Computed values

According to r²SCAN, Pd substituting for Cu in Be2CuGaTe4 in I-42m (1 in 4) (remark: doubtful) has a net spin moment of the cell of 0.334 μB and a largest spin moment on one atom of 0.131 μB.